Simulation summary

| Crystal | Space group | Functional | Remark | Mixing energy relative to MgO2 and CaO2 in the Pa-3 structure [meV atom⁻¹] |
|---|---|---|---|---|
| CaMgO4 | P2_1/c | DFT (LDA) | doubtful: it includes the strain energy of another functional's geometry | 17.47 |